Al2O3 in R3m, (11-20) surface, 6.0 Å film
functional: PET-MAD-S 1.6 (machine-learned potential)
surface energy: 1.28 J/m²
observed: Al2O3 (phase not stated): mean surface energy 0.905 J/m² (face)

Ti2NbN3 in I4/mmm, tetragonal, (001) surface, 12.8 Å film
functional: DFT (PBE)
remark: doubtful: it includes the strain energy of another functional's geometry
surface energy: 1.24 J/m²